tetragonal KN$_{3}$ (100) grown on tetragonal NbO$_{2}$ (100) was studied in r2SCAN+rVV10, where its work of interfacial separation equals 0.72 J m-2, its minimum interfacial distance equals 2.17 Å and its interface dipole barrier equals -0.27 eV.
tetragonal Ba$_{2}$HfS$_{4}$ (001) grown on tetragonal AlInP$_{2}$ (001) [zincblende (100)] was studied in r2SCAN+rVV10, where its work of interfacial separation equals 0.62 J m-2, its minimum interfacial distance equals 2.55 Å and its interface dipole barrier equals -1.55 eV.